We ran r²SCAN on Al3 Fe4 Si1 (I4/mmm) and found that its energy of formation is -0.19 eV per atom.
We ran OFR2 on fcc CoH and found that its energy of formation is 0.03 eV per atom.
We ran r²SCAN on double perovskite Rb₂NaInF₆ and found that its energy of formation is -3.02 eV per atom.
We ran r²SCAN+U+rVV10 on orthorhombic CuGeO₃ and found that its energy of formation is -1.45 eV per atom.